Simulation summary

r²SCAN+rVV10 predicts that C10H10CoF6O5 (space group P-1) has a n(Co 3d) per atom summed over filled states of 7.2, a centroid of the occupied Co 3d PDOS (E_VBM = 0) of -1.85 eV, a n(H 1s) per atom summed over filled states of 0.6, a centroid of the occupied H 1s PDOS (E_VBM = 0) of -6.32 eV, a n(C 2p) per atom summed over filled states of 2.3 and a centroid of the occupied C 2p PDOS (E_VBM = 0) of -6.25 eV.
r²SCAN+SOC predicts that PaBiBa2S6 (space group No. 12) has a spin splitting ΔE_VB of 0.00 meV, a linear spin-splitting coefficient for holes of 0.00 eV Å, a conduction band spin-splitting energy of 0.00 meV and a coefficient α of the linear-in-k spin splitting in the conduction band of 0.00 eV Å.
r²SCAN+rVV10 predicts that RhY6Te2 (space group No. 62) has a total m_s (with SOC) of 0.05 μB per formula unit.
r²SCAN+U shifted to the HSE06 gap gives VFeLaCaO6 (space group No. 7) a long-wavelength refractive index of 2.26, an ε_∞ of 5.11, a refractive index n (λ = 589 nm) of 2.38, an optical anisotropy Δn in the long-wavelength limit of 0.055, a birefringence Δn at 589 nm of 0.048 and a threshold energy for direct absorption of 1 per micrometer of 2.54 eV.